Computed values

Crystal  Symmetry  Theory  Remark  Theoretical E_gap [eV]
K3Tl3MgBr8  R-3m  r²SCAN+rVV10  -  3.82
Am2GeMoO8  I-4  HSE  -  2.36
Ag2CuGeTe4  I-4  r²SCAN+rVV10  -  0.00
BaCr2O4  Pmmn  HSE  -  3.81
Fe2Pd6B  Fm-3m  r²SCAN  -  0.00
C4H8ErNO8  P21  HSE  4f levels left out  6.25
Pb2IF3  Cmcm  HSE  -  3.92
Eu2YbCoC4  C2/m  r²SCAN  -  0.00